3C-SiC in F-43m by EDIP (force field) -> energy relative to the R3m structure 0.00 meV/atom